Relaxed structures from a DFT study of one H2O molecule in amorphous MgSiO3

They can include metastable forms, forms that only their symmetry keeps from distorting, and reference structures, such as a clean host or a free molecule. Many lattices were held, and may come from another functional. Learned potentials proposed many of the starting structures, and made any amorphous part.

A cell of the film with one added H2O (2 H, 22 Mg, 67 O and 22 Si atoms), relaxed in r2SCAN+rVV10:
113
Lattice="11.0697 0.0498 -0.2402 0.0498 10.888 -0.0206 -0.242 -0.0206 10.9613" pbc="T T T"
Si 6.208 0.323 -0.091
O 4.427 4.609 0.03
O 7.302 9.991 0.242
O 4.755 10.836 0.248
O 6.802 1.734 0.314
Si 3.126 3.765 0.394
O 9.675 0.358 0.497
Si 8.908 9.858 0.549
O 1.736 0.069 0.753
Mg 8.666 2.134 0.816
Si 7.267 5.584 0.905
O 1.899 4.58 1.091
Mg 9.916 4.994 1.177
Mg 2.402 8.7 1.315
O 3.695 2.601 1.353
O 7.458 4.066 1.449
O 5.991 6.447 1.448
O 8.521 6.499 1.374
Mg 3.454 0.695 1.648
Mg 0.199 10.874 1.876
O 0.141 6.304 1.984
O 8.903 9.282 2.044
O 2.814 6.823 2.136
Mg 7.197 8.111 2.113
Si 1.62 5.713 2.252
O 0.659 8.949 2.371
Mg 9.942 7.675 2.492
O 3.379 9.871 2.546
O 8.247 1.471 2.651
O 10.152 3.752 2.743
O 5.767 0.075 2.818
Mg 4.677 6.606 2.936
O 5.463 8.416 2.867
Mg 4.342 2.961 3.286
Si 4.774 9.761 3.346
Si 6.881 1.101 3.418
Mg 8.074 3.412 3.373
O 3.042 1.531 3.67
O 6.172 2.498 3.724
O 1.445 4.875 3.667
O 8.214 7.787 3.827
O 0.786 0.057 3.863
O 4.507 4.779 3.877
Si 0.889 9.252 3.954
Si 0.154 3.952 4.174
O 8.105 5.118 4.194
O 10.652 8.662 4.502
Si 1.776 1.227 4.581
O 0.84 2.548 4.745
O 5.991 6.611 4.659
Si 7.622 6.55 4.654
O 2.066 8.604 4.819
O 7.415 0.332 4.852
Mg 8.824 9.444 4.91
O 4.619 9.943 4.936
O 10.649 4.663 5.311
Si 5.154 5.304 5.274
O 8.636 2.663 5.398
Si 8.395 1.211 5.967
Mg 8.719 4.512 6.035
O 3.923 6.128 5.999
O 9.66 0.206 6.148
O 2.063 0.577 6.069
Mg 0.877 7.601 6.112
Mg 3.102 9.609 6.144
O 8.172 6.61 6.195
Mg 5.971 10.395 6.189
O 6.03 4.479 6.309
O 7.453 9.065 6.32
Mg 0.842 4.162 6.936
O 4.811 1.139 7.085
O 1.529 6.069 7.087
O 2.899 3.938 7.236
Si 3.052 5.544 7.231
Mg 0.373 0.281 7.265
O 7.4 1.164 7.295
Si 7.686 7.81 7.312
Mg 2.997 1.897 7.514
O 1.45 8.982 7.452
O 4.367 8.982 7.563
O 0.92 2.253 7.778
O 6.289 6.959 7.769
Si 6.003 1.563 8.091
O 8.497 4.449 8.064
O 9.129 7.668 8.081
Mg 6.541 4.781 8.185
Si 4.867 7.629 8.29
O 3.883 6.292 8.499
H 7.122 9.928 8.708
O 5.921 2.975 8.835
O 7.246 8.963 8.793
O -0.077 4.19 8.996
Si 1.209 8.814 9.057
O 5.92 0.296 9.193
O 2.554 0.569 9.179
Si 0.839 2.876 9.283
Si 9.452 4.51 9.345
O 0.343 10.241 9.292
Si 9.787 7.521 9.535
O 0.301 7.567 9.501
H 6.566 8.659 9.466
Mg 3.965 9.938 9.52
O 5.08 8.099 9.84
O 2.272 3.28 9.903
O 9.551 5.999 10.049
O 2.412 8.818 10.138
Si 1.254 0.412 10.16
O 0.27 1.729 10.245
O 6.613 5.364 10.262
O 9.329 8.653 10.587
O 9.249 3.594 10.657
Mg 4.779 6.346 10.658
Mg 5.845 3.452 10.793
